Computed values

Si-site Ta in beta-silicon nitride [P6$_{3}$/m] (charge 0, spin 1/2, about Cs symmetry, nucleus: Si with 4 N at 1.70 to 1.73 Å, 3.2 Å from the atom with the most spin) was studied in HSE06 (remark: the isotropic part lacks core polarization), where its isotropic ²⁹Si hyperfine coupling a equals -29.3 MHz and its axial ²⁹Si hyperfine coupling b (A∥ = a + 2b) equals -1.98 MHz.
C-site O neighboring the Si vacancy in 4H-silicon carbide (4H polytype, charge +1, spin 3/2, on the hexagonal site of C and the quasi-cubic site of Si, about Cs symmetry, nucleus: Si with 4 C at 1.83 to 1.89 Å, 1.83 Å from the atom with the most spin, mean of 2 alike) was studied in PBEsol on HSE06 geometries (remark: a state with opposed spins is lower; not HSE06's ground state; the isotropic part lacks core polarization), where its isotropic ²⁹Si hyperfine coupling a equals 8.63 MHz and its axial ²⁹Si hyperfine coupling b (A∥ = a + 2b) equals 0.09 MHz.
In at a substitutional site in silicon (charge 0, spin 1/2, about Cs symmetry, nucleus: Si with 4 Si at 2.34 to 2.36 Å, 6.16 Å from the atom with the most spin) was studied in DD-PBE0 on HSE06 geometries (remark: the cell is far too small for this state; the isotropic part lacks core polarization), where its isotropic ²⁹Si hyperfine coupling a equals -1.35 MHz and its axial ²⁹Si hyperfine coupling b (A∥ = a + 2b) equals -2.68 MHz.
Within PBEsol on HSE06 geometries, Si-site Al neighboring the F interstitial in alpha-quartz silica (charge +1, spin 1/2, about C1 symmetry, nucleus: Si with 4 O at 1.60 to 1.62 Å, 3.63 Å from the atom with the most spin) (remark: a lower, rearranged state exists; HSE06, which gave the structure, may spread the hole too far; the isotropic part lacks core polarization) is found to have an isotropic ²⁹Si hyperfine coupling a of 9.79 MHz and an axial ²⁹Si hyperfine coupling b (A∥ = a + 2b) of -0.42 MHz.
Within HSE06, Si-site Fe in sinoite (disilicon dinitride oxide) (charge -2, spin 2, about C1 symmetry, nucleus: Si with 1 O at 1.56 Å and 3 N at 1.74 to 1.75 Å, 3.13 Å from the atom with the most spin) (remark: the isotropic part lacks core polarization) is found to have an isotropic ²⁹Si hyperfine coupling a of -5.51 MHz and an axial ²⁹Si hyperfine coupling b (A∥ = a + 2b) of -0.59 MHz.
Within DD-PBE0 on HSE06 geometries, the Si vacancy in hafnon (hafnium silicate) (charge -2, spin 1, about C2 symmetry, nucleus: Si with 4 O at 1.62 to 1.63 Å, 3.4 Å from the atom with the most spin, mean of 2 alike) (remark: this charge is never the stable one; the isotropic part lacks core polarization) is found to have an isotropic ²⁹Si hyperfine coupling a of 0.17 MHz and an axial ²⁹Si hyperfine coupling b (A∥ = a + 2b) of -0.25 MHz.
Within DD-PBE0 on HSE06 geometries, Si on Hf's site in monoclinic HfO2 [P21/c] (charge +1, spin 1/2, about C1 symmetry, nucleus: Si with 5 O at 1.71 to 1.88 Å, part of the defect, 2.76 Å from the atom with the most spin) (remark: the isotropic part lacks core polarization) is found to have an isotropic ²⁹Si hyperfine coupling a of 15.5 MHz and an axial ²⁹Si hyperfine coupling b (A∥ = a + 2b) of -0.50 MHz.
The Si vacancy in zinc-blende Si$_{0.5}$Ge$_{0.5}$ (an ordered alloy, charge -2, spin 1, about C3v symmetry, nucleus: Si with 4 Ge at 2.40 to 2.44 Å, 2.44 Å from the atom with the most spin, mean of 6 alike) was studied in r2SCAN on HSE06 geometries (remark: the ground state is unsure; the isotropic part lacks core polarization), where its isotropic ²⁹Si hyperfine coupling a equals -16.9 MHz and its axial ²⁹Si hyperfine coupling b (A∥ = a + 2b) equals -2.99 MHz.